DFT results

LDA gives a (110) slab of zinc-blende GaSb [F$\bar{4}$3m] (4.3 Å thick) an electron affinity of 4.11 eV. Experiment gives it an electron affinity of 4.06 eV (single crystal, (110) face, photoelectric threshold minus gap).